Calculated properties

crystal & symmetry & case & method & remark & result \\
\hline
polar orthorhombic zirconium oxide & - & boron dopant on an oxygen site, 4a position with (x, y, z) = (0.23, 0.96, 0.75) & r2SCAN with HSE06 band edges & further charges may be stable & PL FWHM (300 K, hole capture, initial charge +1) 0.60 eV \\
YMgTl & P-62m & (0001) surface, ending in Mg3Tl2 over Y3Tl & r2SCAN meta-GGA & - & work function φ 3.91 eV \\
In$_{6}$MoO$_{12}$ & R-3 & vacant molybdenum site & r2SCAN with HSE06 band edges & - & zero-phonon energy for hole capture at a centre of charge -2 2.11 eV; Franck-Condon shift d$_{FC}$ for capture of a hole by a center of charge -2 0.83 eV; average phonon energy for hole capture in charge state -2 53 meV; lower bound on the HR factor for hole capture at charge -2 15.5; classical barrier ΔE$_{b}$ for non-radiative hole capture in the -2 charge state 0.50 eV; vertical emission energy for radiative hole capture by the -2 state 1.29 eV \\
Sr$_{2}$Pd$_{2}$Al & Fdd2 & strontium vacancy diffusion, path: the easiest that leads in all three directions & r2SCAN on a learned potential's paths & - & energy barrier for 3D migration 0.51 eV \\